Calculated properties

MGGAC run on Rb2Se5 (010) (C2/m), 21.2 Å thin film finished: ionisation energy = 4.60 eV
DFT (LDA) run on ordered Hf0.75Ti0.25Se2 (R-3m), sheet, 1-layer slab finished: ionisation energy = 5.56 eV
PBEsol+D3(BJ) run on BiSb3Se4Te2 (Cm), sheet, 3 layers thick (remark: doubtful) finished: ionisation energy = 5.48 eV
HISS run on ordered NiSe0.5S1.5 (P-3m1), sheet, 1-layer slab finished: ionisation energy = 6.08 eV
r²SCAN+D3(BJ) run on Ti2SnPtSe8 (C2/m), sheet, 2 layers finished: ionisation energy = 5.77 eV
hybrid DFT (HSE06) run on AlKO6Ti2 (100) (C2/c), 8.4 Å thin film finished: ionisation energy = 5.60 eV
hybrid DFT (HSE06) run on h-boron nitride (P6_3/mmc), sheet, 1-layer slab finished: ionisation energy = 6.57 eV
HISS+SOC run on BeSiTe4Tl2 (100) (I-42m), 8.3 Å thin film finished: ionisation energy = 5.95 eV
mBEEF run on MgO6Sc2Sn (10-10) (P-3m1), 5.8 Å thin film finished: ionisation energy = 5.95 eV
DFT-PBEsol run on Cd3HgSeTe3 (010) (Cm), 4.5 Å thin film finished: ionisation energy = 5.37 eV
DFT-PBEsol run on antimony trisulfide (Sb2S3), neutral Sb monovacancy (VSb) (3-fold site) in a sheet, periodic cell with 30 atoms (remark: doubtful: the cell isn't fully relaxed) finished: ionisation energy = 5.53 eV
DFT (r2SCAN) run on Cl2IRbSn (110) (P-1), 13.8 Å thin film finished: ionisation energy = 6.31 eV
rVV10 run on AsCuO2 (P-1), sheet, 2 layers thick finished: ionisation energy = 4.69 eV
hybrid DFT (HSE06) run on ordered Cd0.2Zn0.8O (100) (I-4), 7.3 Å thin film finished: ionisation energy = 6.82 eV
DFT (LDA) run on RbGaPH (P3m1), (11-20) surface, 3.9 Å film finished: ionisation energy = 3.34 eV
HISS run on Cd2Hg2Se5Zn (100) (I-4m2), 4.2 Å thin film finished: ionisation energy = 6.19 eV
rev-vdW-DF2 run on HfS3Se3Zr2 (Cm), sheet, 1-layer slab (remark: doubtful) finished: ionisation energy = 5.93 eV
DFT (r2SCAN) run on PbSn5Te6 (010) (C2/m), 13.4 Å thin film finished: ionisation energy = 4.66 eV
DFT (r2SCAN) run on BiF3 (P-3c1), (0001) surface, 10.7 Å film finished: ionisation energy = 8.51 eV
DFT-PBEsol run on F6FrMnRb (110) (F-43m), 6.3 Å thin film finished: ionisation energy = 6.63 eV
DFT (r2SCAN) run on Fe2P2O7 (C2/m), (010) surface, 12.0 Å film finished: ionisation energy = 3.97 eV
hybrid DFT (HSE06) run on IORb3 (11-20) (P6_3/mmc), 15.4 Å thin film finished: ionisation energy = 2.52 eV
hybrid DFT (HSE06) run on CdTe (Pnma), (010) surface, 9.5 Å film finished: ionisation energy = 5.63 eV; vs experiment: CdTe (F-43m): ionisation energy = 5.7 eV
DFT (r2SCAN) run on BC2CsF8 (010) (P2_1/m), 11.3 Å thin film finished: ionisation energy = 7.73 eV